First-principles data

Al3InN4 (Pm-3m), at 6 GPa
functional: HSE06@PBE
theoretical VBM–CBM gap: 3.5 eV